DFT results

| Compound | Symmetry | Theory | Optimally tuned α_SR [%] | ⟨r²⟩ − ⟨r⟩² of the Wannier function used for tuning [Å²] |
|---|---|---|---|---|
| AgCdAlTe3 | C222_1 | an optimally tuned hybrid (PBE-based) | 35.3 | 3.07 |